First-principles data

crystal  symmetry  system  theory  result
Ga3BiSb2Se6Te3  P31m  -  rev-vdW-DF2  N(E) within ~0.4 eV of E$_F$ 0.177 states/eV per atom; ΔH$_{mix}$ relative to GaSbSe$_2$Te (P3m1) and GaBiSe$_2$Te (P3m1) -0.276 meV per atom
NbPt$_2$  -  (110)-cut slab, about 10 Å thick, with Ti for the outermost Nb  HSE  calculated energy band gap 0.00 eV